DFT results

compound & space group & system & functional & r2SCAN energy change on adsorption of N2 without dissociation [eV] \\
\hline
YRh3 & P63/mmc & (10-10) surface & r²SCAN & -1.35 \\
Ti3GeSi5 & C2 & (201) surface & r²SCAN & -1.16 \\
Ru2ZrAl & Fm-3m & (110) surface & r²SCAN & -1.53 \\
orthorhombic CoNbSi (210) & Pnma & - & r²SCAN & -1.06 \\
orthorhombic BiGa2Ba7 (001) & Cmc21 & - & r²SCAN & -1.69 \\
cubic Laves phase Rh2Y (311) & - & - & r²SCAN & -1.39 \\
orthorhombic La2Si3 (010) & Cmcm & - & r²SCAN & -0.72 \\
hexagonal VS (11-20) & P63/mmc & - & r²SCAN & -0.73 \\
monoclinic AgCa3Si3 (20-1) & C2/m & - & r²SCAN & -0.27 \\
orthorhombic Ga2Ru5Hf2 (191) & Cmcm & - & r²SCAN & -1.53 \\
monoclinic WTaB2 (21-1) & P21/m & - & r²SCAN & -0.76 \\
orthorhombic LaSi (010) & Cmcm & - & r²SCAN & -0.85 \\